Simulation summary

According to r²SCAN, an In atom (with a share of the trapped electrons; neighbours O at 2.07, 2.19, 2.25 and 2.28 Å; nearest metal Ga at 2.68 Å; 1.69 Å from the defect) at an O vacancy (charge 0; the missing O was bonded to 2 In and 2 Ga; nearest metals In at 1.7 Å, Ga at 1.7 Å, In at 2.1 Å, Ga at 2.9 Å and Ga at 3.6 Å) in amorphous ternary oxide containing indium and gallium in a mole ratio of 2 to 1 (remark: such values missed their lab check, which had only other elements; a learned potential made the glass; includes a lasting rearrangement of the glass) has a ¹¹⁵In NQCC (C_Q) of -284 MHz and a quadrupolar asymmetry of 0.20.
At the r²SCAN level, an In atom (bonded to 5 O at 2.12 to 2.19 Å) in amorphous In-Zn oxide (In:Zn = 1:1) (defect-free, quenched sample 7) (remark: such values missed their lab check, which had only other elements; a learned potential made the glass) shows a ¹¹⁵In NQCC (C_Q) of 177 MHz and a quadrupolar asymmetry of 0.45.
At the LAK on r2SCAN geometries level, an In atom (bonded to 6 O; 2.52 Å from the defect) at interstitial H (charge -1; as a hydroxyl; nearest metals Zn at 2.5 Å, In at 2.5 Å, Zn at 2.5 Å, Zn at 2.6 Å and In at 2.7 Å) in a-In–Ga–Zn–O with cation ratio In:Ga:Zn = 2:1:3 (remark: such values missed their lab check, which had only other elements; a learned potential made the glass; it may ionize in a larger cell; metals trap two of the electrons, and in HSE06 such forms are almost never as stable as charge +1) shows a ¹¹⁵In NQCC (C_Q) of 115 MHz.
At the HSE06 on r2SCAN geometries level, an In atom (bonded to 5 O; to 6 O without the defect; 2.45 Å from the defect) at an O vacancy holding one H (charge -1; as H on metal; the missing O was bonded to 3 In and 1 Ga; nearest metals Ga at 1.7 Å, In at 1.9 Å, In at 2.4 Å, In at 2.5 Å and In at 3.6 Å) in amorphous ternary oxide containing indium and gallium in a mole ratio of 3 to 1 (remark: such values missed their lab check, which had only other elements; a learned potential made the glass; it may ionize in a larger cell; metals trap two of the electrons, and in HSE06 such forms are almost never as stable as charge +1) shows a ¹¹⁵In NQCC (C_Q) of 330 MHz.
According to HSE06 on r2SCAN geometries, an In atom (bonded to 5 O; 2.90 Å from the defect) at interstitial H (charge -1; as a hydroxyl; nearest metals Zn at 2.5 Å, In at 2.6 Å, In at 2.6 Å, Zn at 2.7 Å and In at 2.9 Å) in amorphous ternary oxide containing indium and zinc in a mole ratio of 2 to 1 (remark: such values missed their lab check, which had only other elements; a learned potential made the glass; it may ionize in a larger cell; metals trap two of the electrons, and in HSE06 such forms are almost never as stable as charge +1; includes a lasting rearrangement of the glass) has a ¹¹⁵In NQCC (C_Q) of 68 MHz.
At the HSE06 on r2SCAN geometries level, an In atom (neighbours O at 2.02, 2.05, 2.06 and 2.10 Å; nearest metal In at 3.20 Å; 2.22 Å from the defect) at an O vacancy (charge +2; the missing O was bonded to 3 In; nearest metals In at 2.2 Å, In at 2.4 Å, In at 2.6 Å, In at 3.0 Å and In at 3.4 Å) in amorphous In2O3 (remark: such values missed their lab check, which had only other elements; a learned potential made the glass) shows a ¹¹⁵In NQCC (C_Q) of -220 MHz and a quadrupolar asymmetry of 0.77.
According to LAK on r2SCAN geometries, an In atom (bonded to 6 O; 2.52 Å from the defect) at interstitial H (charge -1; as a hydroxyl; nearest metals Zn at 2.3 Å, Ga at 2.3 Å, In at 2.5 Å, Ga at 2.8 Å and Ga at 3.0 Å) in a-In–Ga–Zn–O with cation ratio In:Ga:Zn = 1:4:1 (remark: such values missed their lab check, which had only other elements; a learned potential made the glass; metals trap two of the electrons, and in HSE06 such forms are almost never as stable as charge +1) has a ¹¹⁵In NQCC (C_Q) of 187 MHz.
According to LAK on r2SCAN geometries, an In atom (bonded to 5 O; 2.42 Å from the defect) at an O vacancy with one H 3.9 Å away (charge -1; as H on metal; the missing O was bonded to 1 In and 3 Zn; the metals nearest to the vacant site are In at 1.7 Å, Zn at 1.8 Å, In at 2.4 Å, In at 2.5 Å and Zn at 3.2 Å) in amorphous In-Zn oxide (In:Zn = 1:2) (remark: such values missed their lab check, which had only other elements; a learned potential made the glass; it may ionize in a larger cell; metals trap two of the electrons, and in HSE06 such forms are almost never as stable as charge +1; includes a lasting rearrangement of the glass; the sign means little, as η is near 1) has a ¹¹⁵In NQCC (C_Q) of -135 MHz.